{"compound": "Sn2P", "space_group": "Cmcm", "method": "r2SCAN", "mean Bader charge (Sn) [e]": 0.48, "mean Bader charge (P) [e]": -0.97}
{"compound": "KTlAs2O7", "space_group": "P1", "method": "r2SCAN", "mean Bader charge (K) [e]": 0.90, "mean Bader charge (Tl) [e]": 1.80, "mean Bader charge (As) [e]": 2.80, "mean Bader charge (O) [e]": -1.18}
{"compound": "Sc6CuC4", "space_group": "Cmcm", "method": "r2SCAN", "mean Bader charge (Sc) [e]": 1.67, "mean Bader charge (Cu) [e]": -1.39, "mean Bader charge (C) [e]": -2.16}
{"compound": "Sr2LaMoO6", "space_group": "P21/c", "method": "r²SCAN+U", "mean Bader charge (Sr) [e]": 1.62, "mean Bader charge (La) [e]": 2.09, "mean Bader charge (Mo) [e]": 2.67, "mean Bader charge (O) [e]": -1.33}
{"compound": "TlUBr4", "space_group": "C2/c", "method": "r²SCAN+U", "mean Bader charge (Tl) [e]": 0.74, "mean Bader charge (U) [e]": 1.93, "mean Bader charge (Br) [e]": -0.67}
{"compound": "RhIrPt2", "space_group": "R3m", "method": "r2SCAN", "mean Bader charge (Rh) [e]": 0.15, "mean Bader charge (Ir) [e]": 0.03, "mean Bader charge (Pt) [e]": -0.09}
{"compound": "Ti8MoBi2", "space_group": "C2/m", "method": "r2SCAN", "mean Bader charge (Ti) [e]": 0.65, "mean Bader charge (Mo) [e]": -2.13, "mean Bader charge (Bi) [e]": -1.54}
{"compound": "MnGaNbO6", "space_group": "P42nm", "method": "r²SCAN+U", "mean Bader charge (Mn) [e]": 2.07, "mean Bader charge (Ga) [e]": 2.05, "mean Bader charge (Nb) [e]": 2.92, "mean Bader charge (O) [e]": -1.17}
{"compound": "Li2PbNiO4", "space_group": "Imma", "method": "r²SCAN+U", "mean Bader charge (Li) [e]": 0.91, "mean Bader charge (Pb) [e]": 2.03, "mean Bader charge (Ni) [e]": 1.28, "mean Bader charge (O) [e]": -1.28}
{"compound": "Sc2HfZn8", "space_group": "C2/m", "method": "r2SCAN", "mean Bader charge (Sc) [e]": 1.47, "mean Bader charge (Hf) [e]": 1.40, "mean Bader charge (Zn) [e]": -0.54}
{"compound": "MgAg2Ga6", "space_group": "P6/mmm", "method": "r2SCAN", "mean Bader charge (Mg) [e]": 1.54, "mean Bader charge (Ag) [e]": -0.06, "mean Bader charge (Ga) [e]": -0.24}
{"compound": "Sc4Bi2AsTe", "space_group": "P2/m", "method": "r²SCAN+rVV10", "mean Bader charge (Sc) [e]": 1.57, "mean Bader charge (Bi) [e]": -1.52, "mean Bader charge (As) [e]": -1.84, "mean Bader charge (Te) [e]": -1.41}
{"compound": "La3IrIn", "space_group": "Cmmm", "method": "r2SCAN", "mean Bader charge (La) [e]": 1.15, "mean Bader charge (Ir) [e]": -1.89, "mean Bader charge (In) [e]": -1.55}
{"compound": "CsGa3I8", "space_group": "C2/m", "method": "r²SCAN+rVV10", "mean Bader charge (Cs) [e]": 0.86, "mean Bader charge (Ga) [e]": 0.90, "mean Bader charge (I) [e]": -0.45}
{"compound": "LaMnInSe3", "space_group": "Cmcm", "method": "r²SCAN+rVV10", "mean Bader charge (La) [e]": 1.82, "mean Bader charge (Mn) [e]": 1.01, "mean Bader charge (In) [e]": 0.65, "mean Bader charge (Se) [e]": -1.16}
{"compound": "La3Pd7Ga2", "space_group": "I4/mmm", "method": "r2SCAN", "mean Bader charge (La) [e]": 1.54, "mean Bader charge (Pd) [e]": -0.72, "mean Bader charge (Ga) [e]": 0.19}
{"compound": "Nb12Bi3Sb", "space_group": "Pmmm", "method": "r2SCAN", "mean Bader charge (Nb) [e]": 0.34, "mean Bader charge (Bi) [e]": -0.98, "mean Bader charge (Sb) [e]": -1.11}
{"compound": "CaNi4Bi12", "space_group": "Im-3", "method": "r²SCAN+rVV10", "mean Bader charge (Ca) [e]": 1.37, "mean Bader charge (Ni) [e]": -0.26, "mean Bader charge (Bi) [e]": -0.03}
{"compound": "MoO2ICl", "space_group": "Cc", "method": "r²SCAN+rVV10", "mean Bader charge (Mo) [e]": 2.50, "mean Bader charge (O) [e]": -0.95, "mean Bader charge (I) [e]": -0.13, "mean Bader charge (Cl) [e]": -0.48}
{"compound": "SrCa2F7", "space_group": "Cm", "method": "r2SCAN", "mean Bader charge (Sr) [e]": 1.72, "mean Bader charge (Ca) [e]": 1.71, "mean Bader charge (F) [e]": -0.73}
{"compound": "CuV2Se4", "space_group": "Fd-3m", "method": "r2SCAN", "mean Bader charge (Cu) [e]": 0.50, "mean Bader charge (V) [e]": 1.40, "mean Bader charge (Se) [e]": -0.83}
{"compound": "Ca2Ag4Zn5", "space_group": "Fmmm", "method": "r2SCAN", "mean Bader charge (Ca) [e]": 1.42, "mean Bader charge (Ag) [e]": -0.63, "mean Bader charge (Zn) [e]": -0.06}
{"compound": "Mo2Al", "space_group": "P-3m1", "method": "r2SCAN", "mean Bader charge (Mo) [e]": -0.45, "mean Bader charge (Al) [e]": 0.90}
{"compound": "ThCd3", "space_group": "P63/mmc", "method": "r2SCAN", "mean Bader charge (Th) [e]": 1.49, "mean Bader charge (Cd) [e]": -0.50}
{"compound": "Ni2Pd4As3", "space_group": "Amm2", "method": "r2SCAN", "mean Bader charge (Ni) [e]": 0.18, "mean Bader charge (Pd) [e]": -0.04, "mean Bader charge (As) [e]": -0.07}
{"compound": "CsCdH", "space_group": "Cmcm", "method": "r²SCAN+rVV10", "mean Bader charge (Cs) [e]": 0.70, "mean Bader charge (Cd) [e]": -0.12, "mean Bader charge (H) [e]": -0.58}
{"compound": "TlH2PO4", "space_group": "P-1", "method": "r2SCAN", "mean Bader charge (Tl) [e]": 0.85, "mean Bader charge (H) [e]": 0.67, "mean Bader charge (P) [e]": 3.87, "mean Bader charge (O) [e]": -1.51}
{"compound": "Zr5Mn4In", "space_group": "P4/mmm", "method": "r2SCAN", "mean Bader charge (Zr) [e]": 0.80, "mean Bader charge (Mn) [e]": -0.78, "mean Bader charge (In) [e]": -0.88}
{"compound": "MoCr2MnAl2", "space_group": "P4mm", "method": "r2SCAN", "mean Bader charge (Mo) [e]": -0.80, "mean Bader charge (Cr) [e]": -0.14, "mean Bader charge (Mn) [e]": -0.29, "mean Bader charge (Al) [e]": 0.69}
{"compound": "Zr2TaAl", "space_group": "P4/mmm", "method": "r2SCAN", "mean Bader charge (Zr) [e]": 0.90, "mean Bader charge (Ta) [e]": -0.92, "mean Bader charge (Al) [e]": -0.89}
{"compound": "Ni4RhCu3", "space_group": "P2/c", "method": "r2SCAN", "mean Bader charge (Ni) [e]": 0.04, "mean Bader charge (Rh) [e]": -0.37, "mean Bader charge (Cu) [e]": 0.07}
{"compound": "C11H15LaO10", "space_group": "P-1", "method": "r²SCAN+rVV10", "mean Bader charge (La) [e]": 2.34, "mean Bader charge (H) [e]": 0.30, "mean Bader charge (C) [e]": 0.54, "mean Bader charge (O) [e]": -1.28}